Simulation summary

| formula | space group | system | functional | remark | isotropic HFCC for lanthanum-139 [MHz] | axial component T of the ¹³⁹La A-tensor (A∥ = a_iso + 2T) [MHz] |
|---|---|---|---|---|---|---|
| hexagonal La₂O₃ | P3̄m1 | zirconium substitutional on lanthanum, charge 0, spin 1/2, about Cs symmetry, nucleus: La with 7 O at 2.37 to 2.95 Å, 3.57 Å from the atom with the most spin, mean of 2 alike | r2SCAN on HSE06 geometries | hardly checked against measurements for such a metal; this charge is never the stable one; the isotropic part lacks core polarization | -7.56 | 4.57 |